Simulation summary

formula, system, functional, remark, result
amorphous Ga2O3, "Ga atom (bonded to 6 O; to 5 O without the defect; 3.78 Å from the defect) at an O vacancy (charge +2; the missing O was bonded to 3 Ga; nearest metals Ga at 1.9 Å, Ga at 2.4 Å, Ga at 2.7 Å, Ga at 3.0 Å and Ga at 3.2 Å)", r2SCAN, such values missed their lab check; a learned potential made the glass, ⁷¹Ga C_Q 14.8 MHz; η_Q 0.39
a-InGaO (In:Ga = 1:1), "Ga atom (with a share of the trapped electrons; neighbours O at 1.88, 1.90 and 1.94 Å; nearest metal In at 2.86 Å; 1.31 Å from the defect) at an O vacancy (charge 0; the missing O was bonded to 2 In and 2 Ga; nearest metals Ga at 1.3 Å, In at 1.9 Å, In at 2.2 Å, Ga at 2.6 Å and Ga at 3.6 Å)", LAK on r2SCAN geometries, such values missed their lab check; a learned potential made the glass, ⁷¹Ga C_Q -17.6 MHz; η_Q 0.58
amorphous In-Ga-Zn oxide (In:Ga:Zn = 1:2:1), "Ga atom (bonded to 4 O; 2.52 Å from the defect) at interstitial H (charge -1; as a hydroxyl; nearest metals Zn at 2.5 Å, Ga at 2.5 Å, Ga at 2.6 Å, Zn at 2.9 Å and Ga at 3.1 Å)", LAK on r2SCAN geometries, "such values missed their lab check; a learned potential made the glass; it may ionize in a larger cell; metals trap two of the electrons, and in HSE06 such forms are almost never as stable as charge +1; includes a lasting rearrangement of the glass", ⁷¹Ga C_Q 8.9 MHz
amorphous phase of In-Ga-Zn-O with 2:3:1 cation stoichiometry, "Ga atom (bonded to 4 O; 3.10 Å from the defect) at interstitial H (charge -1; as H on metal; nearest metals Ga at 1.6 Å, In at 2.0 Å, Zn at 3.0 Å, Ga at 3.1 Å and In at 3.5 Å)", r2SCAN, such values missed their lab check; a learned potential made the glass; usually not the lowest form at this charge; includes a lasting rearrangement of the glass, ⁷¹Ga C_Q 11.3 MHz; η_Q 0.37
amorphous phase of In-Ga-Zn-O with 3:1:1 cation stoichiometry, "Ga atom (bonded to 4 O; 3.47 Å from the defect) at an O vacancy with one H 2.2 Å away (charge -1; as H on metal; the missing O was bonded to 4 In; the metals nearest to the vacant site are In at 1.8 Å, In at 2.0 Å, In at 2.4 Å, In at 2.6 Å and In at 3.7 Å)", HSE06 on r2SCAN geometries, "such values missed their lab check; a learned potential made the glass; it may ionize in a larger cell; metals trap two of the electrons, and in HSE06 such forms are almost never as stable as charge +1", ⁷¹Ga C_Q 12.9 MHz
a-GaZnO (Ga:Zn = 1:1), "Ga atom (bonded to 4 O at 1.79 to 1.87 Å), undefected host, quenched structure no. 5", r2SCAN, such values missed their lab check; a learned potential made the glass, ⁷¹Ga C_Q -19.7 MHz; η_Q 0.28
amorphous phase of In-Ga-Zn-O with 3:2:1 cation stoichiometry, "Ga atom (bonded to 4 O; 3.57 Å from the defect) at an O vacancy holding one H (charge +1; as H on metal; the missing O was bonded to 1 In, 1 Ga and 2 Zn; nearest metals In at 2.0 Å, Zn at 2.1 Å, Zn at 2.3 Å, Ga at 2.5 Å and In at 3.6 Å)", r2SCAN, such values missed their lab check; a learned potential made the glass; includes a lasting rearrangement of the glass, ⁷¹Ga C_Q 14.8 MHz; η_Q 0.12
amorphous phase of In-Ga-Zn-O with 1:1:2 cation stoichiometry, "Ga atom (bonded to 4 O; 3.28 Å from the defect) at an O vacancy (charge +2; the missing O was bonded to 1 Ga and 2 Zn; nearest metals Zn at 2.4 Å, Zn at 2.5 Å, Ga at 3.0 Å, Zn at 3.1 Å and Ga at 3.3 Å)", r2SCAN, such values missed their lab check; a learned potential made the glass, ⁷¹Ga C_Q 7.6 MHz; η_Q 0.87